First-principles data

Crystal & Case & Theory & Remark & Result \\
\hline
pair of neutral P and Ru atoms in vacuum & most stable electronic state found within the spin-unrestricted approach & scalar-relativistic Hartree-Fock & unlike r2SCAN's & net number of unpaired electrons at 1.4 Å 3; net number of unpaired electrons at 1.5 Å 3; net number of unpaired electrons at 1.6 Å 3; net number of unpaired electrons at 1.8 Å 5; net number of unpaired electrons at 2 Å 5 \\
Tl–Tl pair (neutral atoms, isolated) & most stable electronic state found within the spin-unrestricted approach & scalar-relativistic PBE0 & unlike r2SCAN's & net number of unpaired electrons at 0.6 Å 4 \\
pair of neutral Mg and Nb atoms in vacuum & most stable electronic state found within the spin-unrestricted approach & scalar-relativistic r²SCAN & - & net number of unpaired electrons at 1.1 Å 3; net number of unpaired electrons at 1.2 Å 3; net number of unpaired electrons at 1.3 Å 3; net number of unpaired electrons at 1.5 Å 1 \\
pair of neutral Ar and Ga atoms in vacuum & most stable electronic state found within the spin-unrestricted approach & scalar-relativistic r²SCAN & - & net number of unpaired electrons at 0.2 Å 3; net number of unpaired electrons at 0.25 Å 1; net number of unpaired electrons at 0.3 Å 1; net number of unpaired electrons at 0.35 Å 1; net number of unpaired electrons at 0.4 Å 1; net number of unpaired electrons at 0.45 Å 1 \\
pair of neutral P and Co atoms in vacuum & most stable electronic state found within the spin-unrestricted approach & scalar-relativistic r²SCAN & - & net number of unpaired electrons at 1.8 Å 4; net number of unpaired electrons at 2 Å 4 \\
pair of neutral B and Sn atoms in vacuum & most stable electronic state found within the spin-unrestricted approach & scalar-relativistic Hartree-Fock & unlike r2SCAN's & net number of unpaired electrons at 1.6 Å 3 \\
an isolated pair of neutral Li and Cl atoms & lowest electronic state found, spin-unrestricted & scalar-relativistic r²SCAN & - & net number of unpaired electrons at 1.4 Å 0.00; net number of unpaired electrons at 1.5 Å 0.00 \\
pair of neutral Ag and Cs atoms in vacuum & most stable electronic state found within the spin-unrestricted approach & scalar-relativistic PBE0 & unlike r2SCAN's & net number of unpaired electrons at 0.6 Å 4 \\
pair of neutral P and Ti atoms in vacuum & most stable electronic state found within the spin-unrestricted approach & scalar-relativistic PBE0 & unlike r2SCAN's & net number of unpaired electrons at 1.5 Å 1 \\
an isolated pair of neutral Sc and Bi atoms & lowest electronic state found, spin-unrestricted & scalar-relativistic r²SCAN & - & net number of unpaired electrons at 0.3 Å 0.00; net number of unpaired electrons at 0.35 Å 0.00; net number of unpaired electrons at 0.4 Å 0.00; net number of unpaired electrons at 0.45 Å 0.00; net number of unpaired electrons at 0.5 Å 0.00; net number of unpaired electrons at 0.6 Å 2 \\
pair of neutral Br and Pd atoms in vacuum & most stable electronic state found within the spin-unrestricted approach & scalar-relativistic ωB97M-V & unlike r2SCAN's & net number of unpaired electrons at 0.35 Å 3 \\
pair of neutral Rb and Rh atoms in vacuum & most stable electronic state found within the spin-unrestricted approach & scalar-relativistic PBE0 & unlike r2SCAN's & net number of unpaired electrons at 0.4 Å 2 \\
pair of neutral Cu and Bi atoms in vacuum & most stable electronic state found within the spin-unrestricted approach & scalar-relativistic r²SCAN & - & net number of unpaired electrons at 1 Å 0.00; net number of unpaired electrons at 1.1 Å 2; net number of unpaired electrons at 1.2 Å 2; net number of unpaired electrons at 1.3 Å 2; net number of unpaired electrons at 1.4 Å 2; net number of unpaired electrons at 1.5 Å 2 \\
pair of neutral Fe and W atoms in vacuum & most stable electronic state found within the spin-unrestricted approach & scalar-relativistic r²SCAN & - & net number of unpaired electrons at 0.8 Å 2; net number of unpaired electrons at 0.9 Å 2; net number of unpaired electrons at 1 Å 2; net number of unpaired electrons at 1.1 Å 2; net number of unpaired electrons at 1.2 Å 2; net number of unpaired electrons at 1.3 Å 2 \\
pair of neutral Br and Sb atoms in vacuum & most stable electronic state found within the spin-unrestricted approach & scalar-relativistic ωB97M-V & unlike r2SCAN's & net number of unpaired electrons at 0.6 Å 2 \\
pair of neutral La and Au atoms in vacuum & most stable electronic state found within the spin-unrestricted approach & scalar-relativistic PBE0 & unlike r2SCAN's & net number of unpaired electrons at 0.8 Å 4 \\
an isolated pair of neutral Mg and Mo atoms & lowest electronic state found, spin-unrestricted & scalar-relativistic ωB97M-V & unlike r2SCAN's & net number of unpaired electrons at 0.45 Å 0.00; net number of unpaired electrons at 1.6 Å 2; net number of unpaired electrons at 2 Å 6 \\
pair of neutral Al and Ag atoms in vacuum & most stable electronic state found within the spin-unrestricted approach & scalar-relativistic r²SCAN & - & net number of unpaired electrons at 0.5 Å 0.00; net number of unpaired electrons at 0.6 Å 0.00; net number of unpaired electrons at 0.7 Å 0.00; net number of unpaired electrons at 0.8 Å 2; net number of unpaired electrons at 0.9 Å 4; net number of unpaired electrons at 1 Å 2 \\
an isolated pair of neutral B and C atoms & lowest electronic state found, spin-unrestricted & scalar-relativistic r²SCAN & - & net number of unpaired electrons at 0.25 Å 1; net number of unpaired electrons at 0.3 Å 1; net number of unpaired electrons at 0.35 Å 1; net number of unpaired electrons at 0.4 Å 1; net number of unpaired electrons at 0.45 Å 1; net number of unpaired electrons at 0.5 Å 1 \\
an isolated pair of neutral In and Hg atoms & lowest electronic state found, spin-unrestricted & scalar-relativistic ωB97M-V & unlike r2SCAN's & net number of unpaired electrons at 0.6 Å 3; net number of unpaired electrons at 1.2 Å 1 \\
pair of neutral Na and Ni atoms in vacuum & most stable electronic state found within the spin-unrestricted approach & scalar-relativistic r²SCAN & - & net number of unpaired electrons at 0.15 Å 1; net number of unpaired electrons at 0.2 Å 1; net number of unpaired electrons at 0.25 Å 1; net number of unpaired electrons at 0.3 Å 1; net number of unpaired electrons at 0.35 Å 1; net number of unpaired electrons at 0.4 Å 1 \\
pair of neutral Sc and Cu atoms in vacuum & most stable electronic state found within the spin-unrestricted approach & scalar-relativistic r²SCAN & - & net number of unpaired electrons at 2 Å 2; net number of unpaired electrons at 2.2 Å 2 \\
pair of neutral K and Zr atoms in vacuum & most stable electronic state found within the spin-unrestricted approach & scalar-relativistic PBE0 & unlike r2SCAN's & net number of unpaired electrons at 0.25 Å 3; net number of unpaired electrons at 1.2 Å 3 \\
pair of neutral P and Sc atoms in vacuum & most stable electronic state found within the spin-unrestricted approach & scalar-relativistic LDA & unlike r2SCAN's & net number of unpaired electrons at 0.8 Å 2; net number of unpaired electrons at 1.2 Å 0.00; net number of unpaired electrons at 1.3 Å 0.00 \\
an isolated pair of neutral Ru and Ag atoms & lowest electronic state found, spin-unrestricted & scalar-relativistic ωB97M-V & unlike r2SCAN's & net number of unpaired electrons at 1.5 Å 1; net number of unpaired electrons at 1.6 Å 1 \\
pair of neutral C and Xe atoms in vacuum & most stable electronic state found within the spin-unrestricted approach & scalar-relativistic r²SCAN & - & net number of unpaired electrons at 1 Å 2; net number of unpaired electrons at 1.1 Å 2; net number of unpaired electrons at 1.2 Å 2; net number of unpaired electrons at 1.3 Å 2; net number of unpaired electrons at 1.4 Å 2; net number of unpaired electrons at 1.5 Å 2 \\
an isolated pair of neutral He and W atoms & lowest electronic state found, spin-unrestricted & scalar-relativistic LDA & unlike r2SCAN's & net number of unpaired electrons at 1.6 Å 4 \\
pair of neutral Se and Cd atoms in vacuum & most stable electronic state found within the spin-unrestricted approach & scalar-relativistic ωB97M-V & unlike r2SCAN's & net number of unpaired electrons at 0.4 Å 2 \\
an isolated pair of neutral In and Lu atoms & lowest electronic state found, spin-unrestricted & scalar-relativistic r²SCAN & - & net number of unpaired electrons at 0.9 Å 4; net number of unpaired electrons at 1 Å 4; net number of unpaired electrons at 1.1 Å 4; net number of unpaired electrons at 1.2 Å 4; net number of unpaired electrons at 1.3 Å 4; net number of unpaired electrons at 1.4 Å 4 \\
pair of neutral B and Ge atoms in vacuum & most stable electronic state found within the spin-unrestricted approach & scalar-relativistic LDA & unlike r2SCAN's & net number of unpaired electrons at 1.6 Å 1 \\
pair of neutral Fe and Tc atoms in vacuum & most stable electronic state found within the spin-unrestricted approach & scalar-relativistic Hartree-Fock & unlike r2SCAN's & net number of unpaired electrons at 1.8 Å 1; net number of unpaired electrons at 2 Å 1 \\
pair of neutral He and Co atoms in vacuum & most stable electronic state found within the spin-unrestricted approach & scalar-relativistic r²SCAN & - & net number of unpaired electrons at 2.6 Å 3; net number of unpaired electrons at 2.8 Å 3 \\